Simulation summary

When an extra N atom in amorphous WSi2 (in one cell, at the most stable site, with nearby atoms Si 1.72, Si 1.74, Si 1.76 Å away) is calculated with r2SCAN meta-GGA (remark: a learned potential made the glass), the Bader charge on N is -2.30 e, the approximate partial molar volume of nitrogen (per atom) is 7.4 Å3 and the maximum host-atom displacement d_max (found for silicon) is 0.39 Å.
We ran DD-RSH-CAM on C on O's site in wurtzite BeO (P63mc) and found that its zero-phonon line energy E_ZPL for capture of an electron by the defect with charge 0 is 6.01 eV, its Franck–Condon shift for electron capture at charge 0 is 1.62 eV, its avg. phonon energy (e⁻ capture at q = 0) is 105 meV, its Huang–Rhys factor S (lower bound, electron capture, q = 0) is 15.4, its classical NMP barrier (e⁻ capture, initial charge state 0) is 2.96 eV and its PL band maximum ħω_max for radiative capture of a CBM electron in charge state 0 is 4.38 eV.
When wurtzite AlN alloyed with Sc at 25% of the cation sites ((0001) film, biaxial strain ε = +1%, one quasi-random cation arrangement in an Al₃₆Sc₁₂N₄₈ cell) is calculated with r2SCAN+rVV10, the average volume per cation is 22.64 Å3, the axial ratio is 1.520, the internal parameter u averaged over the cell is 0.3960 and the mean in-plane stress (tensile positive) is 3.3 GPa.
When surface-bound CH on the mixed Si/Ti-terminated (0001) plane of Ti₅Si₃ (periodic surface cell of 1.44 square nanometres) is calculated with rev-vdW-DF2, the Φ(θ = 2.1 nm⁻²) is 4.29 eV and the adsorbate Bader charge, averaged over the adlayer, at 2.1 adsorbates/nm² is -1.42 e.
When the reaction Si-O + HBr → Si-Br + H-O of one molecule with one Si-O bond in organosilicate glass (SiCOH) with CH3/Si = 1 (Si₂₂C₂₂O₃₃H₆₆ model) (one representative site, d(Si–O) = 1.63 Å, ∠Si–O–Si = 148°, attacked Si bound to 3 O + 1 C, leaving O to 2 Si) is calculated with rev-vdW-DF2 on r2SCAN+rVV10 geometries (remark: barely checked against measurements; the glass is a bond-switching model; probably about 0.2 eV too low, to judge by coupled cluster on molecules), the ETS (vs. free gas + empty glass) is 1.14 eV and the reaction barrier measured from the molecule's most stable state beside the bond is 1.30 eV.
We ran rev-vdW-DF2 on Ru(acac)2* on Ru(0001) with 15.7 Si* per nm² (1.59 nm² cell, acac: acetylacetonate) (remark: the search may have missed a lower arrangement of the layer) and found that its Bader charge on the adsorbate (net) is -1.35 e, its change in work function due to adsorption is -1.06 eV and its highest harmonic vibrational frequency of the adsorbate is 3104 cm⁻¹.
When the oxygen–hydrogen complex (Oᵢ–Hᵢ) in beta-trisilicon tetranitride (spin magnetic moments of 1 and 0 μB in charge states 0 and -1, respectively, metastable in charge state 0) is calculated with DD-r2SCAN (remark: one charge is never the lowest (negative U); from an extrapolated curve; such values missed their lab check), the E_rel (q = 0, from the q = -1 geometry) is 1.50 eV and the S (q = 0, from the q = -1 geometry) is 31.
When an O atom (bonded to 1 In, 1 Ga and 1 Zn at 1.83 to 2.05 Å) in a-InGaZnO₄ model prepared by cooling at 3 K/ps (quenched, defect-free, sample ID 3) is calculated with HSE06 on r2SCAN geometries (remark: such values missed their lab check; a learned potential made the glass), the ¹⁷O C_Q is 6.12 MHz.
We ran r2SCAN meta-GGA on the magnesium–boron complex (Mg_{Al}–B_{Al}) in wurtzite aluminium nitride (P6₃mc, no. 186) (global-minimum configuration found for each charge state) (remark: not checked against measurements) and found that its lowest principal value of the elastic dipole tensor for q = +1, EF = E_VBM (positive = expansive) is -3.2 eV, its middle principal elastic dipole moment at charge +1, Fermi level at VBM (sign convention: positive expands the crystal) is -1.1 eV and its P_max(q = +1, EF = E_VBM), largest eigenvalue of the elastic dipole tensor (positive = expansion) is 6.6 eV.
We ran CCSD(T)//PBE0-D3(BJ) on the gas-phase reaction Al(nPr)Cl2 → AlHCl2 + propene (remark: not checked against measurements) and found that its ΔrH(298 K) is 116.1 kJ/mol.
When CH₂CHCC* → CHCHCC* + H* on the Al-terminated Al₃Ta(110) surface is calculated with optB88-vdW//rev-vdW-DF2 (remark: the same calculation in rev-vdW-DF2 missed its lab check), the energy barrier for the surface reaction from the adsorbed initial state is 1.11 eV.
We ran RPBE//rev-vdW-DF2 on the reaction NH2* + O* → NH* + OH* on Al-terminated Al3Ti(110) and found that its Ea relative to separately adsorbed reactants is 0.97 eV.